Relaxed structures from a DFT study of these cases:
- Al on Ga's site with added H near the interface of amorphous Al2O3 on β-Ga2O3(-201)
- Al on Ga's site near the interface of amorphous Al2O3 on β-Ga2O3(-201)

They can include metastable forms and reference structures, such as a clean host or a free molecule. Learned potentials proposed many of the starting structures, and made any amorphous part.

A periodic cell (Al49Ga59HO162, charge +1), relaxed in HSE06:
271
Lattice="10.5862 0 0 0.3246 10.5813 0 0 0 25.3893" pbc="T T T"
Al 0.445 9.941 0.029
Ga 5.956 8.688 0.115
Ga 3.66 6.66 0.217
Ga 7.82 0.15 0.424
Ga 9.862 2.254 0.357
Ga 1.673 4.235 0.451
O 3.362 4.857 0.812
O 5.432 6.948 0.767
O 7.595 9.078 1.018
O 0.974 2.667 1.081
O 0.384 5.517 1.069
O 4.751 9.954 1.1
O 9.58 0.469 1.174
O 3.873 1.909 1.24
O 6.198 4.016 1.153
O 8.38 6.138 1.169
O 6.638 1.436 1.256
O 2.6 7.693 1.29
O 10.477 8.495 1.314
O 1.834 10.428 1.32
O 8.814 3.387 1.422
Ga 6.444 5.893 2.006
Ga 4.33 3.764 2.078
Ga 2.066 1.602 2.234
Ga 1.029 7.191 2.248
Ga 8.679 8.031 2.181
Ga 3.206 9.278 2.161
Ga 5.06 0.795 2.412
Ga 7.263 2.903 2.473
Ga 9.373 4.948 2.479
Ga 10.836 10.111 2.628
O 4.929 5.316 3.108
O 7.106 7.368 3.139
O 2.753 3.217 3.152
O 3.311 0.387 3.299
O 5.501 2.526 3.333
O 9.89 6.716 3.263
O 7.662 4.636 3.362
O 2.068 6.033 3.432
O 4.28 8.19 3.42
O 1.478 8.833 3.411
O 9.245 9.455 3.444
O 0.613 1.08 3.482
O 6.448 10.259 3.508
O 8.315 1.77 3.603
O 10.516 3.933 3.576
Ga 3.78 6.497 3.949
Ga 5.981 8.539 4.008
Ga 10 2.268 4.146
Ga 1.654 4.359 4.066
Ga 7.786 0.106 4.153
Ga 9.771 6.87 5.134
Ga 3.21 0.508 5.155
Ga 5.396 2.636 5.19
Ga 7.577 4.756 5.208
Ga 1.395 8.944 5.249
O 4.907 0.952 5.721
O 9.277 5.2 5.736
O 0.863 7.271 5.747
O 7.086 3.075 5.76
O 3.079 9.423 5.755
O 1.511 4.476 5.937
O 3.683 6.595 5.864
O 5.879 8.699 5.897
O 7.702 0.248 5.998
O 2.083 1.697 5.979
O 9.887 2.38 6
O 4.248 3.824 5.956
O 6.433 5.947 5.961
O 8.631 8.041 5.961
O 10.814 10.151 5.998
Ga 4.871 5.374 6.935
Ga 4.115 8.342 6.939
Ga 0.52 1.124 6.982
Ga 8.124 2.018 7.013
Ga 2.697 3.24 6.968
Ga 10.308 4.134 6.987
Ga 1.916 6.225 6.953
Ga 7.072 7.482 6.954
Ga 9.249 9.578 6.983
Ga 6.272 10.473 6.971
O 9.334 0.77 8.007
O 6.564 1.436 8.005
O 0.936 2.895 7.999
O 8.75 3.564 8.018
O 3.124 5.019 7.984
O 0.367 5.652 8.009
O 5.294 7.12 7.976
O 2.543 7.771 7.961
O 7.475 9.222 7.992
O 4.73 9.885 7.978
O 1.555 0.059 8.232
O 3.736 2.187 8.223
O 5.907 4.318 8.223
O 8.1 6.423 8.231
O 10.284 8.519 8.235
Ga 3.256 0.498 8.756
Ga 5.424 2.638 8.776
Ga 7.596 4.755 8.793
Ga 9.797 6.841 8.792
Ga 1.398 8.954 8.768
Ga 3.019 5.138 9.839
Ga 5.205 7.242 9.835
Ga 7.382 9.347 9.849
Ga 9.235 0.889 9.858
Ga 0.826 3.026 9.852
O 0.338 1.346 10.419
O 2.522 3.463 10.41
O 4.705 5.578 10.433
O 6.888 7.676 10.432
O 9.066 9.795 10.426
O 3.15 0.619 10.629
O 5.337 2.753 10.649
O 4.048 8.421 10.637
O 1.284 9.067 10.64
O 6.227 10.55 10.628
O 8.091 2.087 10.656
O 10.28 4.215 10.679
O 7.52 4.872 10.672
O 1.883 6.302 10.714
O 9.707 6.97 10.669
Ga 1.379 0.272 11.636
Ga 6.522 1.508 11.636
Ga 3.567 2.388 11.64
Ga 4.674 9.972 11.619
Ga 8.713 3.633 11.655
Ga 5.752 4.504 11.679
Ga 0.298 5.752 11.707
Ga 7.932 6.619 11.698
Ga 2.489 7.874 11.657
Ga 10.113 8.723 11.669
O 2.015 1.811 12.642
O 4.143 3.97 12.623
O 10.73 10.277 12.633
O 4.755 1.166 12.707
O 6.966 3.282 12.735
O 6.364 6.047 12.695
O 8.551 8.164 12.667
O 2.892 9.589 12.681
O 9.167 5.408 12.787
O 0.704 7.519 12.814
O 7.547 0.445 12.859
O 9.755 2.584 12.869
O 1.391 4.695 12.917
O 3.497 6.802 12.934
O 5.703 8.913 12.855
Al 3.034 5.146 13.25
Ga 9.25 0.898 13.352
Ga 0.865 3.008 13.409
Ga 5.205 7.258 13.425
Ga 7.397 9.346 13.416
Al 2.793 9.722 14.449
Al 4.675 1.199 14.499
Al 6.934 3.347 14.526
Al 9.149 5.482 14.595
Al 0.567 7.638 14.619
O 4.447 10.153 14.948
O 6.296 1.747 15.002
O 1.302 0.255 15.139
O 8.575 3.863 15.086
O 3.18 5.203 15.06
O 9.092 0.988 15.193
O 5.737 4.497 15.215
O 0.206 5.951 15.16
O 2.174 8.218 15.198
O 3.536 2.339 15.319
O 0.781 2.978 15.256
H 3.532 6.085 15.262
O 8.031 6.669 15.315
O 5.298 7.317 15.305
O 7.259 9.47 15.261
O 9.992 8.747 15.419
Al 6.466 6.06 15.917
Al 1.861 1.72 15.998
Al 7.292 0.663 16.124
Al 4.167 3.861 16.071
Al 9.623 2.711 16.229
Al 5.552 9.047 16.166
Al 10.485 10.361 16.188
Al 8.452 8.302 16.442
Al 1.168 5.174 16.583
Al 2.303 8.341 17.022
O 5.632 0.116 17.061
O 0.102 1.392 17.117
O 7.954 2.259 17.071
O 8.71 10.203 17.236
O 10.416 4.156 17.264
O 2.679 4.292 17.26
O 6.729 8.067 17.333
O 3.929 9.052 17.255
O 6.91 5.245 17.402
O 1.452 6.799 17.368
O 2.601 1.059 17.534
O 1.021 9.498 17.458
O 5.062 3.524 17.659
O 9.283 7.185 17.722
Al 4.08 0.141 17.915
Al 6.951 3.402 18.101
Al 1.067 0.464 18.293
Al 8.162 5.955 18.388
Al 3.755 4.155 18.676
Al 0.282 7.426 18.735
Al 7.764 0.542 18.83
Al 10.13 4.098 18.999
O 8.393 4.264 19.024
Al 6.595 8.282 19.115
O 6.584 1.916 19.156
O 4.114 5.584 19.631
O 10.661 5.745 19.579
O 2.07 7.928 19.596
O 4.327 0.459 19.659
O 7.44 6.821 19.734
O 4.888 8.364 19.699
O 7.518 9.638 19.701
O 9.111 0.699 19.896
O 0.421 2.874 19.879
O 3.41 2.969 19.934
O 10.271 8.602 19.933
O 1.138 0.191 19.956
Al 3.574 7.2 20.111
Al 5.169 2.079 20.266
Al 1.903 3.08 20.831
Al 4.387 9.729 20.798
Al 10.495 1.278 20.919
O 5.747 3.723 20.946
Al 1.201 9.126 20.854
Al 9.024 9.617 20.882
Al 4.98 5.304 21.331
Al 0.287 5.827 21.334
Al 7.947 6.502 21.411
O 1.624 4.664 21.679
O 9.201 5.239 21.84
O 4.061 6.87 21.781
O 2.888 9.429 21.759
O 8.619 8.035 21.927
O 10.573 10.248 21.92
O 5.366 1.478 21.958
O 1.552 1.83 21.96
O 0.882 7.331 22
O 6.365 6.235 22.074
O 5.518 9.324 22.075
O 9.47 2.212 22.244
O 8.117 10.554 22.322
Al 6.131 0.076 22.746
Al 5.567 3.135 22.755
O 4.246 4.406 22.751
Al 5.455 7.65 22.821
Al 8.857 3.732 22.911
Al 9.234 0.653 23.227
Al 2.612 4.76 23.179
O 7.155 3.688 23.477
Al 3.082 9.412 23.555
Al 1.712 1.722 23.685
Al 0.958 7.377 23.737
Al 8.603 8.298 23.677
O 6.893 7.97 23.979
O 3.029 0.532 24.1
O 2.026 3.411 24.155
O 2.173 6.14 24.211
O 9.845 7.044 24.238
O 4.242 8.157 24.174
O 1.506 8.957 24.26
O 0.214 1.029 24.361
O 5.241 2.413 24.399
O 9.714 4.157 24.411
O 9.395 9.731 24.401
O 6.167 10.498 24.494
O 8.241 1.674 24.681
Al 4.465 0.966 25.145
Al 6.789 2.869 25.14
Al 9.568 5.662 25.301
